{"compound": "Pd₅AlSb", "space_group": "P4/mmm", "system": "121Sb nuclear gamma resonance (NGR) spectrum", "method": "r2SCAN", "antimony isomer shift referenced to InSb [mm/s]": 0.81, "Mössbauer quadrupole coupling of antimony [mm/s]": 0.84, "electric field gradient Vzz at Sb [×10²¹ V/m²]": -1.93, "η of the EFG at Sb": 0.00}
{"compound": "Rh4InSb3", "space_group": "Pm", "method": "r2SCAN", "real part of the relative permittivity at 633 nm": 3.6, "imaginary part of the dielectric constant at a wavelength of 633 nm": 21}
{"compound": "ScFe2BP", "space_group": "I4mm", "method": "r2SCAN", "bulk modulus [GPa]": 152}
{"compound": "Te3Br", "space_group": "P-1", "method": "r2SCAN+rVV10", "E_f [eV/atom]": -0.09}
{"compound": "TiNbRhIr", "space_group": "I4̄m2", "method": "r2SCAN", "ε2 at 0.5 eV excluding the intraband (Drude) term": 68, "ε2 at 0.75 eV excluding the intraband (Drude) term": 34, "ε2 at 1 eV excluding the intraband (Drude) term": 19, "ε2 at 1.25 eV excluding the intraband (Drude) term": 19, "ε2 at 1.5 eV excluding the intraband (Drude) term": 20, "ε2 at 2 eV excluding the intraband (Drude) term": 29}
{"compound": "Sc₂V₄Si₃C₃", "space_group": "C2/c", "method": "r2SCAN", "E_f [eV/atom]": -0.68}
{"compound": "Pd2PtBi", "space_group": "Pmma", "method": "r2SCAN", "R at λ = 450 nm [%]": 58, "R at λ = 550 nm [%]": 61, "R at λ = 633 nm [%]": 63, "R at λ = 650 nm [%]": 64}
{"compound": "LaPd₂Zn₂", "space_group": "C2/m", "method": "r2SCAN", "E_f [eV/atom]": -0.65}